First-principles data

compound	system	theory	remark	result
slab model of the antipolar orthorhombic Pbca Hf0.5Zr0.5O2 (100) surface (free-standing, 6 cation layers)	indices in the a, b, c = 10.0, 5.2, 5.1 Å setting, Hf/Zr alternating plane by plane, after adsorption of 3 H2O per side per 27 Å² cell	r2SCAN+rVV10	not checked against measurements; some molecules are loosely bound and turn easily; sensitive to the arrangement of H	mean bond length of O bound to 4 cations (at the face with the higher vacuum level) 2.17 Å; mean Bader charge of O bound to 4 cations (at the face with the higher vacuum level) -1.34 e; mean bond length of OH bound to 1 cation (at the face with the higher vacuum level) 2.02 Å; mean Bader charge of OH bound to 1 cation (at the face with the higher vacuum level) -0.67 e; mean bond length of OH bound to 2 cations (at the face with the higher vacuum level) 2.14 Å; mean Bader charge of OH bound to 2 cations (at the face with the higher vacuum level) -0.68 e
a free-standing (-111) film of 5 cation layers cut from monoclinic (P21/c) HfO2	with 3 NH3 taken up on each face per 44 Å² cell	r2SCAN+rVV10	not checked against measurements	mean bond length of O bound to 4 cations (at the surface) 2.17 Å; mean Bader charge of O bound to 4 cations (at the surface) -1.35 e; mean bond length of OH bound to 1 cation (at the surface) 2.13 Å; mean Bader charge of OH bound to 1 cation (at the surface) -0.72 e